With HSE06, we obtain for La2TiVS6 [P21/c] a calculated bandgap energy of 1.2 eV.

With HSE06, we obtain for FeAs2O6 [C2/m] a calculated bandgap energy of 2.5 eV.

With HSE06, we obtain for Na3Sc2RuO6 [C2/m] a calculated bandgap energy of 2.1 eV.

Calculations on Na3LaS3 [R-3] with r2SCAN+rVV10 yield a calculated bandgap energy of 3.6 eV.